With r2SCAN, we obtain for Mg2Pd3Ti (P4/mmm) an unsigned quadrupole coupling constant (QCC) of Ti of 1.88 MHz and a highest zero-field quadrupole resonance frequency of the Ti nuclei of 0.402 MHz.